DFT results

formula	space group	functional	calculated E_gap [eV]
Y₄BiTe₂S	No. 74	r²SCAN	0.0